Computed values

With r²SCAN+rVV10, we obtain for Ba2NbN3 (No. 15) a modulus of rigidity (G) of 32 GPa and a Young's modulus (Y) of 84 GPa.
Calculations on the (11-1) surface plane of Ni3IrSi4 (No. 6) (ISPIN = 1) with r2SCAN yield a specific surface energy of 1.81 J m-2.
Calculations on ScTa2O6 (No. 150) with r2SCAN yield a total magnetic moment per atom of 0.11 μB/atom.
With r2SCAN, we obtain for the (001) surface plane of Ti2VPd (No. 123) a specific surface energy of 1.85 J m-2.
Calculations on Ti2ReRu (No. 123) with r2SCAN yield a cell volume per atom of 14.7 Å³/atom.
Measurements on ZnSe0.5Te0.5 (alloy, F-43m) find a band gap of 2.12 eV. Calculations on Zn2TeSe (R3m) with HSE06+D3 yield a calculated direct band gap of 1.58 eV, a density of 5.64 g/cm^3 and a formation energy ΔE_cp relative to the most competing phases of 30 meV atom⁻¹.
With r2SCAN, we obtain for an isolated S solute atom in HfZr3C2 (No. 164) a heat of solution of sulfur on the carbon sublattice of -3.39 eV, a heat of solution of sulfur on the carbon sublattice at the solubility limit of 0.60 eV and a misfit volume of substitutional sulfur on the carbon sublattice of 6.0 Å^3.
Calculations on HfSnO4 (No. 65) with G0W0 with spin-orbit coupling yield a calculated band gap of 4.66 eV.
With HSE06, we obtain for BaZnAsF (No. 129) a calculated band gap of 1.02 eV.
Calculations on Nb4Ni4Si7 (I4/mmm) with r2SCAN yield a formation enthalpy of -0.65 eV/atom.
Calculations on Sr3MgGe2O8 (No. 15) with r2SCAN yield a modulus of rigidity (G) of 55 GPa and a Young's modulus (Y) of 138 GPa.
With PBEsol, we obtain for GdNiBi (F-43m) a cell volume per atom of 22.1 Å³/atom.
Calculations on the (01-1) surface plane of Zr3Mn2Ni4 (No. 2) with r2SCAN yield a specific surface energy of 2.13 J m-2.
Calculations on Ba2Hf3O8 (C2/m) with r2SCAN yield a separation between the self-trapped electron level and the bottom of the conduction band of 1.44 eV and an E_ST (electron) of 0.40 eV.
With r2SCAN, we obtain for PdAl2 (No. 225) a current spin polarization P (majority minus minority) of 0.00 %, a smallest unscreened plasma frequency for any polarisation direction of 8.55 eV, a plasma frequency maximized over polarization directions of 8.55 eV, a resistivity–MFP product of 7.9 10⁻¹⁶ Ω m², a ρλ figure of merit along the optimum axis of 7.9 10⁻¹⁶ Ω m² and a ρ × λ (worst-case axis) of 7.9 10⁻¹⁶ Ω m².
Experimentally, SnO2 (P42/mnm) has a density of 6.95 g/cm³ (298 K) and a cohesive energy of 330 kcal/mol, or 4.77 eV per atom (rutile). With r2SCAN, we obtain for rutile tin(IV) oxide (No. 136) a density of 6.90 g/cm^3, a formation energy ΔE_cp relative to the most competing phases of -514 meV atom⁻¹ and an E_coh of 4.85 eV/atom.
With r2SCAN, we obtain for antiperovskite Mg3SbN a cell volume per atom of 16.4 Å³/atom.
With r²SCAN+rVV10, we obtain for the (01-15) surface plane of Li2Pb2S3 (No. 166) a specific surface energy of 0.37 J m-2.
With r²SCAN+rVV10, we obtain for Sb4Te5Se (No. 10) (remark: without spin-orbit coupling) a calculated band gap of 0.19 eV.
With r²SCAN+rVV10, we obtain for V(O)^{0} in AgFeMo2O8 (No. 15) a vacancy-induced change in total magnetic moment of 0.66 μ_B.
With r²SCAN+U, we obtain for the (10-14) surface plane of V3MoO6 (No. 146) (remark: may be polar) a specific surface energy of 1.78 J m-2.
With r2SCAN, we obtain for TiFeBe2 (Fm-3m) a maximum local magnetic moment of 2.35 μ_B, a saturation magnetization of 0.00 T, a Fermi-level spin polarization magnitude of 0.00 % and a lowest energy among non-FM spin configurations, referenced to FM of -37 meV per magnetic atom.
With r²SCAN+rVV10, we obtain for CuIn2AsTe2 (I-4m2) a formation enthalpy of -0.34 eV/atom.
Calculations on the (100) surface plane of scandium sesquiselenide (Sc2Se3) (No. 70) with the study of adsorption in HSE06+D4 (starting from r²SCAN+rVV10's structures) yield an O adsorption energy (HSE06+D4) of 1.20 eV, a S adsorption energy (HSE06+D4) of -0.23 eV and an E_ads(O) − E_ads(S) (HSE06+D4) of 1.435 eV.
Calculations on ScAl2Ge (I4/mmm) with r²SCAN, Reuss's bound at 300 K yield a r2SCAN Reuss-averaged bulk modulus at 300 K of 86.5 GPa.
Calculations on the (110) surface plane of antiperovskite Ca3SnO with r2SCAN (remark: on (110), N next to Ca, H to O) yield a r²SCAN co-adsorption energy of adjacent NH3 fragments of -0.75 eV.
With r2SCAN, we obtain for the (111) surface plane of La2MgAl7 (No. 115) a work function φ of 3.84 eV.
With r2SCAN, we obtain for the (111) surface plane of La2IrCu3 (No. 69) a specific surface energy of 0.92 J m-2.
Calculations on Ir2GaB (No. 63) with r2SCAN yield a formation enthalpy of -0.33 eV/atom.
Calculations on PaMnGe (No. 12) with r2SCAN yield a lowest E_f (antisite pair) of 2.13 eV.
With r²SCAN+rVV10, we obtain for SrCaI4 (No. 10) a modulus of rigidity (G) of 7 GPa and a Young's modulus (Y) of 18 GPa.
With HSE06, we obtain for antifluorite dipotassium telluride a calculated direct band gap of 3.04 eV and a calculated band gap including spin-orbit coupling of 2.76 eV.